Computed values

DFT-r2SCAN run on non-crystalline In–Ga–Zn oxide with [In]:[Ga]:[Zn] = 1:3:2, O atom (neighbours Ga at 1.82 Å (which has 4 O), Ga at 1.87 Å (4 O), In at 2.15 Å (5 O)), quenched sample no. 7, free of defects (remark: not checked against measurements; a learned potential made the glass) finished: initial-state O 1s binding-energy shift (relative to its element's mean in the defect-free film) = 0.04 eV
scalar-relativistic r2SCAN run on an isolated pair of neutral Li and Co atoms, lowest electronic state found, spin-unrestricted finished: expectation value of S² (0.3 Å apart) = 0.00, expectation value of S² (0.35 Å apart) = 0.00, expectation value of S² (0.4 Å apart) = 0.00, expectation value of S² (0.45 Å apart) = 0.00, expectation value of S² (0.5 Å apart) = 0.00, expectation value of S² (0.6 Å apart) = 0.00
rev-vdW-DF2 run on B(ads) on W(110) (remark: this method missed its lab check) finished: formation energy (against BH3(g) and H2(g)) = -1.21 eV
rev-vdW-DF2 run on CH2CHCHCO on the (211) surface of rhodium (remark: this method missed its lab check on binding energies) finished: harmonic free energy of adsorption at 10 Pa (200 °C) = -1.70 eV, harmonic free energy of adsorption at 10 Pa (300 °C) = -1.39 eV, harmonic free energy of adsorption at 10 Pa (400 °C) = -1.09 eV
r2SCAN+rVV10 run on h-BN-like Al0.67Sc0.33N with 16.7% Lu substitution on the cation sublattice, layers constrained to be planar, zero stress, one Al24Sc16Lu8N48 special quasirandom structure (SQS) finished: effective coordination number of N = 4.4, mean bond length of N = 2.060 Å
r2SCAN-D4//ωB97X-D3(BJ) run on gas-phase dissociative ionization e⁻ + HfCl4(PMe3) → HfCl4 + PMe3⁺ + 2 e⁻ (remark: not checked against measurements) finished: thermochemical threshold energy at 0 K = 8.55 eV
B3LYP-D4/C-PCM with 12 explicit outer waters run on [Si(C4H4O6)(OH)3]⁻(aq), trigonal bipyramidal, singlet, ligand bound by 1 alcohol O and 1 carboxyl O, protonated at alcohol O and carboxyl O; ligand, in any protonation state: L-tartrate finished: mean bond length from Si to the ligand's alcohol O = 1.695 Å, mean bond length from Si to the ligand's carboxyl O = 1.934 Å, mean bond length from Si to hydroxide = 1.683 Å, number of hydrogen bonds donated to the outer waters = 5, number of hydrogen bonds accepted from the outer waters = 7
PBE0-D3(BJ) run on gas-phase reaction InH2(NMe2) → InH + HNMe2 (remark: not checked against measurements) finished: reaction enthalpy at 298 K = 23.0 kJ/mol, reaction entropy at 298 K and 1 bar = 141 J/(mol K)